Computed values

We ran PBE on orthorhombic SnGe (space group No. 44) (-1% (010) biaxial strain) and found that its strain energy per atom is 1.495 meV/atom and its average in-plane normal stress (+ tensile, − compressive) is -0.822 GPa.
We ran PET-OMAD-S (machine-learned potential) on GeSiC2 (space group R3m) (-0.5% biaxial strain in the (11-20) plane) and found that its strain energy per atom is 0.853 meV/atom and its average in-plane normal stress (+ tensile, − compressive) is -2.458 GPa.
We ran SevenNet-l3i5 (machine-learned potential) on SnWO5 (space group Pm) (+1.6% biaxial strain in the (001) plane) and found that its strain energy per atom is 7.249 meV/atom and its average in-plane normal stress (+ tensile, − compressive) is 5.011 GPa.
When CsRbSn2Br6 (space group P4/mmm) (+2% biaxial strain in the (100) plane) is calculated with r2SCAN (remark: doubtful), the strain energy per atom is 4.859 meV/atom.
We ran optB88-vdW on orthorhombic BeZnO2 (space group No. 31) (-2% (001) biaxial strain) and found that its strain energy per atom is 4.595 meV/atom and its average in-plane normal stress (+ tensile, − compressive) is -5.913 GPa.
When orthorhombic HfZr3O8 (space group No. 25) (+2% (010) biaxial strain) is calculated with PET-OMat-S (machine-learned potential), the strain energy per atom is 6.900 meV/atom and the average in-plane normal stress (+ tensile, − compressive) is 4.462 GPa.
We ran SevenNet-0+D3(BJ) (machine-learned potential) on monoclinic Sb4S3Te3 (space group No. 12) (uniaxial strain ∥ [001]: +2.4%, transverse dimensions constant) and found that its strain energy per atom is 2.266 meV/atom and its uniaxial stress (tension positive) is 1.060 GPa.
We ran LDA on GeSiN2O (space group Cm) (+3% biaxial strain in the (001) plane, other dimensions held) and found that its strain energy per atom is 21.84 meV/atom and its average in-plane normal stress (+ tensile, − compressive) is 9.343 GPa.
We ran AM05 on tetragonal Pb5STe4 (space group No. 139) (under biaxial strain of +2% in the (001) plane, other dimensions fixed) and found that its strain energy per atom is 9.545 meV/atom and its average in-plane normal stress (+ tensile, − compressive) is 2.177 GPa.
When rhombohedral Co2Cu3 (space group No. 166) (under biaxial strain of +3% in the (0001) plane, other dimensions fixed) is calculated with MACE-MPA-0 (machine-learned potential), the strain energy per atom is 23.85 meV/atom and the average in-plane normal stress (+ tensile, − compressive) is 10.13 GPa.
We ran SCAN on ZnTe (space group F-43m) (+2.25% biaxial strain in the (001) plane) and found that its strain energy per atom is 5.673 meV/atom and its average in-plane normal stress (+ tensile, − compressive) is 1.467 GPa.
We ran PBE on tetragonal WMoCuAl5 (space group No. 123) (-3% (110) biaxial strain) and found that its strain energy per atom is 34.36 meV/atom and its average in-plane normal stress (+ tensile, − compressive) is -13.09 GPa.
We ran PBEsol on monoclinic MgZn3S4 (space group No. 6) (uniaxial strain ∥ [010]: +2.4%, transverse dimensions constant) and found that its strain energy per atom is 3.639 meV/atom and its uniaxial stress (tension positive) is 2.582 GPa.
We ran PET-OMat-S (machine-learned potential) on Cd2ZnS2Se (space group I-4m2) (+0.5% biaxial strain in the (001) plane) and found that its strain energy per atom is 0.222 meV/atom and its average in-plane normal stress (+ tensile, − compressive) is 0.282 GPa.
We ran PBE on α-quartz SiO2 (space group P3221) (-3.6% uniaxial strain along [0001]) and found that its strain energy per atom is 5.302 meV/atom and its uniaxial stress (tension positive) is -3.210 GPa.
We ran rigid-ion Morse (force field) on monoclinic MgZnO2 (space group No. 6) (+1% (010) biaxial strain) and found that its strain energy per atom is 1.045 meV/atom and its average in-plane normal stress (+ tensile, − compressive) is 1.448 GPa.